{"compound": "scheelite SrWO4", "space_group": "I41/a, tetragonal", "method": "PBEsol", "shear modulus (Hill average) [GPa]": 31.87, "Young's modulus (Hill average) [GPa]": 83.26, "elastic constant C11 [GPa]": 119.8, "elastic constant C12 [GPa]": 64.60, "elastic constant C13 [GPa]": 44.21}